Calculated properties

With DFT (r2SCAN), we obtain for the C_{N} defect (site 3 of 4) in Sc₅Al₂N₇ (C2/m) (doped with 14.3% carbon) a lattice constant a of 10.35 Å, a lattice constant b of 3.107 Å, a lattice constant c of 9.445 Å, a mean distance from the doped site to its 6 nearest neighbours of 2.234 Å and a change in volume per atom of 1.675 %. Calculations on a two-dimensional (2D) nanosheet of α-SnSe (2 monolayers) with rev-vdW-DF2 yield a mean distance to the nearest neighbour of 2.744 Å, a height between the outermost atoms of 8.729 Å and a mean spacing of the layers of 5.816 Å. Calculations on GeSiS₃O (P1) with DFT (PBEsol) (remark: doubtful) yield an electron effective mass of 0.87 electron masses. With WC, we obtain for the (010) surface of VWGe2Si2 (Cmmm) (16.1 Å film) a density of states within about 0.2 eV of the Fermi level of 0.491 states/eV per atom.